Computed values

When the (110) surface of Ru2Co2CuAl5 (#123) (4.2 Å film) is calculated with HSE (remark: doubtful), the net magnetic moment μ is 0.33 μB/atom.

When the (100) surface of GdRuSi (#129) (8.3 Å film) is calculated with r²SCAN, the net magnetic moment μ is 2.52 μB/atom.

We ran r2SCAN+rVV10 on the (100) surface of WCoPt2 (I4/mmm) (3.8 Å film) and found that its net magnetic moment μ is 0.49 μB/atom.

We ran GGA-PBEsol on Cr3Ni3C2N2 (Cm) and found that its net magnetic moment μ is 0.06 μB/atom.

When the (001) surface of ZrVSe4 (#4) (13.1 Å film) is calculated with GGA-PBEsol, the net magnetic moment μ is 0.17 μB/atom.

When Fe5Pt2Ni5 (#12) is calculated with BEEF-vdW, the net magnetic moment μ is 1.44 μB/atom.

When the (10-10) surface of Sc2Fe3Cu (P63/mmc) (4.2 Å film) is calculated with r²SCAN, the net magnetic moment μ is 1.13 μB/atom.

We ran r2SCAN+rVV10 on the (010) surface of Ag2NiGaF8 (#65) (3.7 Å film) (remark: doubtful: the smearing may have much effect on the result) and found that its net magnetic moment μ is 0.08 μB/atom.

When the (110) surface of Cs2NaTiF6 (#225) (9.3 Å film) is calculated with HSE, the net magnetic moment μ is 0.10 μB/atom.

We ran HSEsol on DyAl (Pm-3m) and found that its net magnetic moment μ is 2.48 μB/atom.

When the (001) surface of MoCo2 (#63) (10.2 Å film) is calculated with WC, the net magnetic moment μ is 0.29 μB/atom.

We ran r²SCAN on a (11-20) film of Mn2FeCo (about 7 Å thick, with Ni for the outermost Mn) and found that its net magnetic moment μ is 2.26 μB/atom.

We ran HSEsol on Ru2AgNi3 (#6) and found that its net magnetic moment μ is 1.09 μB/atom.

When a sheet of OsO2Cl2 (I4/mmm) (1 layer) is calculated with HISS (remark: doubtful), the net magnetic moment μ is 0.22 μB/atom.

When the (100) surface of LaNi9In2 (#127) (8.2 Å film) is calculated with AM05, the net magnetic moment μ is 0.15 μB/atom.

We ran WC on MoFe2Pt3 (#123) and found that its net magnetic moment μ is 1.13 μB/atom.

When the (100) surface of TiMoVO6 (P42nm) (7.0 Å film) is calculated with GGA-PBEsol, the net magnetic moment μ is 0.02 μB/atom.

When the (010) surface of FeTa2O6 (#12) (5.6 Å film) is calculated with r2SCAN+rVV10, the net magnetic moment μ is 0.44 μB/atom.

We ran DFT-LDA on TiBr2Cl (#40) and found that its net magnetic moment μ is 0.00 μB/atom.

When LaY2IrO7 (#63) is calculated with r2SCAN+rVV10, the net magnetic moment μ is 0.18 μB/atom.

We ran GGA-PBEsol on the (110) surface of TiMnPtAl (#216) (6.3 Å film) (remark: doubtful) and found that its net magnetic moment μ is 0.56 μB/atom.

When the (001) surface of CrCoP (#62) (9.9 Å film) is calculated with r²SCAN (remark: doubtful), the net magnetic moment μ is 0.91 μB/atom.

When the (11-20) surface of PdNi5 (#164) (7.6 Å film) is calculated with GGA-PBEsol, the net magnetic moment μ is 0.62 μB/atom.

We ran rMS-RPBEl on ScTiCo2 (#123) and found that its net magnetic moment μ is 0.29 μB/atom.